Computed values

r2SCAN meta-GGA gives ZrTiMoPt [F-43m] an ε_2^inter(3 eV) of 20 and an ε_2^inter(5 eV) of 11.

r2SCAN meta-GGA predicts that Ca3Ga4Al4 [Immm] has an ε_2^inter(3 eV) of 18 and an ε_2^inter(5 eV) of 4.9.